First-principles data

Task: estimate the r2SCAN meta-GGA result for EuBe3O4 in P-62c, hexagonal.
Answer: electron effective mass for density of states calculations 0.39 m_0, effective density of states for electrons at T = 300 K 6.1e+18 per cm³, energy difference from the first conduction band to the next with the same spin 0.43 eV, energy offset to the CBM of the other spin channel 0.17 eV and VB1–VB2 splitting in the spin channel of the VBM 0.00 eV